At the DFT (LDA) level, NaCu2 (Fd-3m) shows a νH of 0.274, a speed of sound (longitudinal, polycrystalline) of 4.969 km s⁻¹, a polycrystalline transverse sound velocity of 2.774 km s⁻¹ and an elastic-constant Debye temperature TD of 379.2 K.
At the DFT-PBE level, monoclinic GaInO3 (C2/m) shows a theoretical density of 5.999 g/cm3, an average nearest-neighbor distance of 1.925 Å, a lattice parameter along the a axis of 13.21 Å, a b lattice parameter of 3.269 Å, a lattice parameter c of 6.093 Å and a β (conventional cell) of 101.8 degrees.